First-principles data

Q: What does r2SCAN+rVV10 give for KMo3S3 (P63/m)?
A: The imaginary part of the interband dielectric function at 0.5 eV is 0.00, the imaginary part of the interband dielectric function at 0.75 eV is 0.00, the imaginary part of the interband dielectric function at 1 eV is 0.00, the imaginary part of the interband dielectric function at 1.25 eV is 0.03, the imaginary part of the interband dielectric function at 1.5 eV is 2.2 and the imaginary part of the interband dielectric function at 2 eV is 3.3.

Task: estimate the r2SCAN result for the calcium lanthanum nickel arsenide CaLaNi2As2 (No. 164).
Answer: imaginary part of the interband dielectric function at 0.5 eV 41, imaginary part of the interband dielectric function at 0.75 eV 30, imaginary part of the interband dielectric function at 1 eV 15, imaginary part of the interband dielectric function at 1.25 eV 13, imaginary part of the interband dielectric function at 1.5 eV 9.2 and imaginary part of the interband dielectric function at 2 eV 13

Q: What does r2SCAN give for the holmium indium germanide Ho2InGe2 (No. 127)?
A: The imaginary part of the interband dielectric function at 0.5 eV is 31, the imaginary part of the interband dielectric function at 0.75 eV is 27, the imaginary part of the interband dielectric function at 1 eV is 30, the imaginary part of the interband dielectric function at 1.25 eV is 30, the imaginary part of the interband dielectric function at 1.5 eV is 25 and the imaginary part of the interband dielectric function at 2 eV is 25.

Q: What does r2SCAN give for ScHf2Zn2 (Cmcm)?
A: The imaginary part of the interband dielectric function at 0.5 eV is 48, the imaginary part of the interband dielectric function at 0.75 eV is 36, the imaginary part of the interband dielectric function at 1 eV is 34, the imaginary part of the interband dielectric function at 1.25 eV is 32, the imaginary part of the interband dielectric function at 1.5 eV is 27 and the imaginary part of the interband dielectric function at 2 eV is 23.

Q: What does r2SCAN+U give for Ag2CrO2 (P-3m1)?
A: The imaginary part of the interband dielectric function at 0.5 eV is 14, the imaginary part of the interband dielectric function at 0.75 eV is 24, the imaginary part of the interband dielectric function at 1 eV is 10, the imaginary part of the interband dielectric function at 1.25 eV is 3.5, the imaginary part of the interband dielectric function at 1.5 eV is 1.4 and the imaginary part of the interband dielectric function at 2 eV is 1.5.

Q: What does r2SCAN+rVV10 give for the rubidium scandium selenide Rb2ScSe3 (No. 63)?
A: The imaginary part of the interband dielectric function at 0.5 eV is 0.00, the imaginary part of the interband dielectric function at 0.75 eV is 0.00, the imaginary part of the interband dielectric function at 1 eV is 0.04, the imaginary part of the interband dielectric function at 1.25 eV is 0.30, the imaginary part of the interband dielectric function at 1.5 eV is 0.35 and the imaginary part of the interband dielectric function at 2 eV is 0.39.

Q: What does r2SCAN+rVV10 give for intermetallic HgBi2 (No. 15)?
A: The imaginary part of the interband dielectric function at 0.5 eV is 87, the imaginary part of the interband dielectric function at 0.75 eV is 33, the imaginary part of the interband dielectric function at 1 eV is 20, the imaginary part of the interband dielectric function at 1.25 eV is 11, the imaginary part of the interband dielectric function at 1.5 eV is 17 and the imaginary part of the interband dielectric function at 2 eV is 8.5.

Q: What does r2SCAN give for LaScAg (P4/nmm)?
A: The imaginary part of the interband dielectric function at 3 eV is 9.1 and the imaginary part of the interband dielectric function at 5 eV is 3.5.

Q: What does r2SCAN+rVV10 give for C18H8N5S2 (No. 11)?
A: The imaginary part of the interband dielectric function at 0.5 eV is 1.8, the imaginary part of the interband dielectric function at 0.75 eV is 1.5, the imaginary part of the interband dielectric function at 1 eV is 0.37, the imaginary part of the interband dielectric function at 1.25 eV is 4.9, the imaginary part of the interband dielectric function at 1.5 eV is 4.0 and the imaginary part of the interband dielectric function at 2 eV is 3.9.

Task: estimate the r2SCAN result for Ca2Pd3AuAs4 (P-4m2).
Answer: imaginary part of the interband dielectric function at 0.5 eV 45, imaginary part of the interband dielectric function at 0.75 eV 62, imaginary part of the interband dielectric function at 1 eV 37, imaginary part of the interband dielectric function at 1.25 eV 29, imaginary part of the interband dielectric function at 1.5 eV 21 and imaginary part of the interband dielectric function at 2 eV 8.5

Task: estimate the r2SCAN result for Y2Rh4Ge3Sb (P-4m2).
Answer: imaginary part of the interband dielectric function at 0.5 eV 50, imaginary part of the interband dielectric function at 0.75 eV 50, imaginary part of the interband dielectric function at 1 eV 36, imaginary part of the interband dielectric function at 1.25 eV 31, imaginary part of the interband dielectric function at 1.5 eV 20 and imaginary part of the interband dielectric function at 2 eV 15

Q: What does r2SCAN give for SrCaY2In4 (R-3m)?
A: The imaginary part of the interband dielectric function at 3 eV is 8.7 and the imaginary part of the interband dielectric function at 5 eV is 6.7.

Task: estimate the r2SCAN result for C14 LuMg2 (No. 194).
Answer: imaginary part of the interband dielectric function at 3 eV 8.5 and imaginary part of the interband dielectric function at 5 eV 4.9

Task: estimate the r2SCAN result for the rhodium palladium boride Rh3PdB2 (No. 6).
Answer: imaginary part of the interband dielectric function at 3 eV 10 and imaginary part of the interband dielectric function at 5 eV 9.9

Task: estimate the r2SCAN result for the magnesium palladium platinum boride MgPdPt2B (No. 123).
Answer: imaginary part of the interband dielectric function at 3 eV 8.6 and imaginary part of the interband dielectric function at 5 eV 5.8

Task: estimate the r2SCAN result for intermetallic Ca2MgAl (No. 123).
Answer: imaginary part of the interband dielectric function at 0.5 eV 95, imaginary part of the interband dielectric function at 0.75 eV 47, imaginary part of the interband dielectric function at 1 eV 19, imaginary part of the interband dielectric function at 1.25 eV 12, imaginary part of the interband dielectric function at 1.5 eV 12 and imaginary part of the interband dielectric function at 2 eV 13

Task: estimate the r2SCAN result for intermetallic MgNi2Sn4 (No. 166).
Answer: imaginary part of the interband dielectric function at 3 eV 17 and imaginary part of the interband dielectric function at 5 eV 7.2

Task: estimate the r2SCAN+rVV10 result for In7Sn2Bi3 (P2/m).
Answer: imaginary part of the interband dielectric function at 3 eV 9.3 and imaginary part of the interband dielectric function at 5 eV 1.8

Q: What does r2SCAN give for the lanthanum palladium phosphide LaPd2P2 (No. 129)?
A: The imaginary part of the interband dielectric function at 3 eV is 12 and the imaginary part of the interband dielectric function at 5 eV is 6.9.

Q: What does r2SCAN give for gamma-Rh2Zn11?
A: The imaginary part of the interband dielectric function at 0.5 eV is 48, the imaginary part of the interband dielectric function at 0.75 eV is 21, the imaginary part of the interband dielectric function at 1 eV is 12, the imaginary part of the interband dielectric function at 1.25 eV is 13, the imaginary part of the interband dielectric function at 1.5 eV is 24 and the imaginary part of the interband dielectric function at 2 eV is 26.

Task: estimate the r2SCAN result for MgCo2Ga (P4/mmm).
Answer: imaginary part of the interband dielectric function at 0.5 eV 41, imaginary part of the interband dielectric function at 0.75 eV 21, imaginary part of the interband dielectric function at 1 eV 22, imaginary part of the interband dielectric function at 1.25 eV 22, imaginary part of the interband dielectric function at 1.5 eV 30 and imaginary part of the interband dielectric function at 2 eV 20

Q: What does r2SCAN give for CeMgTl (P-62m)?
A: The imaginary part of the interband dielectric function at 0.5 eV is 19, the imaginary part of the interband dielectric function at 0.75 eV is 32, the imaginary part of the interband dielectric function at 1 eV is 40, the imaginary part of the interband dielectric function at 1.25 eV is 37, the imaginary part of the interband dielectric function at 1.5 eV is 36 and the imaginary part of the interband dielectric function at 2 eV is 26.

Task: estimate the r2SCAN+rVV10 result for Ba2InGa2As4 (C2/m).
Answer: imaginary part of the interband dielectric function at 0.5 eV 8.6, imaginary part of the interband dielectric function at 0.75 eV 11, imaginary part of the interband dielectric function at 1 eV 9.9, imaginary part of the interband dielectric function at 1.25 eV 9.2, imaginary part of the interband dielectric function at 1.5 eV 5.1 and imaginary part of the interband dielectric function at 2 eV 7.2

Task: estimate the r2SCAN result for Cu5Sb (Cmmm).
Answer: imaginary part of the interband dielectric function at 3 eV 12 and imaginary part of the interband dielectric function at 5 eV 7.3